RPBE ΔSCF on r2SCAN+rVV10 geometries run on pristine molybdenum (110) substrate, surface Mo atom (bonded to 10 Mo, and to 2 Cl and P of the adsorbate; 0.3 Å above the adsorbate-free surface's top heavy atom) beside reacted PCl3 (split into P (on Mo) and 3 × Cl (on Mo)), coverage 0.89 per nm² (remark: its lab check passed, but had no case like this; other products may be lower) finished: core-level Mo 3d5/2 binding energy (from the Fermi level, calibrated to one measured line) = 227.97 eV, core-level Mo 3d5/2 binding-energy shift (relative to the substrate's own line) = 0.08 eV